Calculations on a free-standing (010) slab of polar orthorhombic (Pca21) ZrO2 with 5 cation layers (c as the polar axis, unpassivated) with HSE06 on r²SCAN+rVV10 geometries (remark: not checked against measurements) yield an energy of the crystal that it was cut from relative to the bulk monoclinic (P21/c) phase of 62.7 meV per cation.